Computed values

r²SCAN+D3(BJ) predicts that NaCd₂GaSe₂S₂ (Fmm2, no. 42) has a static dielectric constant of 9.
r²SCAN+rVV10 predicts that RbHI₂ (C2/c, no. 15) has a ⟨d⟩ from the Rb site to its 2 NNs of 3.180 Å.
DFT-LDA gives FrInO₂ (I-42d, no. 122) (under uniaxial strain of -2% in the [100] direction) a calculated minimum direct energy gap of 1.660 eV.
LMBJ gives K₂PbZrTe₄ (P2/m, no. 10) (remark: doubtful) an electron band mass of 0.63 m0.
DFT-LDA predicts that SrMnRhAs₂ (F222, no. 22) has an average DOS within approximately ±0.4 eV of the Fermi level of 0.637 states/eV per atom and a largest atomic spin magnetic moment of 1.726 μ_B.
GGA-PBEsol predicts that TiNbMo₆ (Amm2, no. 38) has a ρ(300 K) of 6 micro-ohm cm.
GGA-PBEsol predicts that BeZn₃O₄ (P-4m2, no. 115) (remark: doubtful) has an orientationally averaged electronic relative permittivity εr,∞ of 4.499 and a direction-averaged n(0) of 2.121.
GGA-PBEsol gives Y₂RuCoZn (Imm2, no. 44) a volume of 18 Å³ per atom.